formula	symmetry	method	result
MnMoSeO₆	No. 18	r²SCAN+U+rVV10	barrier height for layer gliding 21.82 meV/Å²; interlayer sliding barrier (at the harder gap if there are two) 21.82 meV/Å²
Sr₂LuBiO₆	No. 14	r²SCAN+rVV10	net spin moment 0.00 μB per atom